We ran strained cells' stresses (r²SCAN+rVV10) on orthorhombic arsenic pentasulfide (As2S5) (space group Fdd2) and found that its longitudinal modulus used as AMSET input is 21 GPa.
When SrP2 (space group P21/c) is calculated with strained cells' stresses (r²SCAN), the longitudinal modulus used as AMSET input is 78 GPa.
When Ag2HgSiSeS3 (space group Cm) (temperature: 300, carriers: electrons, doping: 19) is calculated with DFT (r2SCAN), the longitudinal modulus used as AMSET input is 75 GPa.
We ran strained cells' stresses (r²SCAN+rVV10) on orthorhombic Hg2MgTe3 (space group Imm2) (temperature: 600, bands: hse06, carriers: electrons, doping: 19) and found that its longitudinal modulus used as AMSET input is 59 GPa.
When tetragonal Mg5STe4 (space group I-4) (temperature: 600, bands: hse06, carriers: electrons, doping: 19) is calculated with strained cells' stresses (r²SCAN+rVV10), the longitudinal modulus used as AMSET input is 61 GPa.
We ran strained cells' stresses (r²SCAN) on orthorhombic Ba4In6O13 (space group Iba2) and found that its longitudinal modulus used as AMSET input is 181 GPa.
We ran strained cells' stresses (r²SCAN) on monoclinic Cu2In2S6Si (space group Cc) and found that its longitudinal modulus used as AMSET input is 85 GPa.
When orthorhombic AlCuHg2Te4 (space group Pmn21) is calculated with strained cells' stresses (r²SCAN+rVV10), the longitudinal modulus used as AMSET input is 74 GPa.
When tetragonal CdMg2S5Zn2 (space group I-4m2) is calculated with strained cells' stresses (r²SCAN+rVV10), the longitudinal modulus used as AMSET input is 100 GPa.
We ran strained cells' stresses (r²SCAN) on cubic Mg3O4Zn (space group Pm-3m) and found that its longitudinal modulus used as AMSET input is 332 GPa.
We ran strained cells' stresses (r²SCAN) on orthorhombic calcium thiogallate (CaGa2S4) (space group Cccm) and found that its longitudinal modulus used as AMSET input is 78 GPa.
We ran strained cells' stresses (r²SCAN+rVV10) on orthorhombic SnTe4Zr (space group Cmc21) and found that its longitudinal modulus used as AMSET input is 48 GPa.
We ran strained cells' stresses (r²SCAN+rVV10) on monoclinic AgAlCdTe3 (space group Cm) and found that its longitudinal modulus used as AMSET input is 67 GPa.
We ran strained cells' stresses (r²SCAN+rVV10) on BaSi2-type barium digermanide and found that its longitudinal modulus used as AMSET input is 63 GPa.
When tetragonal yttrium orthovanadate (YVO4) (space group I41/amd) (temperature: 900, bands: hse06, carriers: electrons, doping: 19) is calculated with strained cells' stresses (r²SCAN), the longitudinal modulus used as AMSET input is 210 GPa.
When CaBi2Se4 (space group R-3m) is calculated with strained cells' stresses (r²SCAN+rVV10), the longitudinal modulus used as AMSET input is 66 GPa.
We ran strained cells' stresses (r²SCAN+rVV10) on SrPdTeO6 (space group P312) and found that its longitudinal modulus used as AMSET input is 175 GPa.
When monoclinic CdCu2GeSSe3 (space group Cm) is calculated with strained cells' stresses (r²SCAN), the longitudinal modulus used as AMSET input is 102 GPa.
When tetragonal AgAlMg2Te4 (space group I-42m) (temperature: 300, carriers: holes, doping: 19) is calculated with strained cells' stresses (r²SCAN+rVV10), the longitudinal modulus used as AMSET input is 63 GPa.
We ran strained cells' stresses (r²SCAN) on SrCaP2 (space group P-62m) and found that its longitudinal modulus used as AMSET input is 96 GPa.
We ran strained cells' stresses (r²SCAN+rVV10) on chalcopyrite MgSiAs2 (space group I-42d) and found that its longitudinal modulus used as AMSET input is 109 GPa.
We ran strained cells' stresses (r²SCAN+rVV10) on hexagonal As2Ba3P (space group P-62m) and found that its longitudinal modulus used as AMSET input is 64 GPa.
When AgZn2GaO4 (space group I-42m) is calculated with strained cells' stresses (r²SCAN), the longitudinal modulus used as AMSET input is 172 GPa.
When Mg2HgSe3 (space group Cc) is calculated with strained cells' stresses (r²SCAN+rVV10), the longitudinal modulus used as AMSET input is 72 GPa.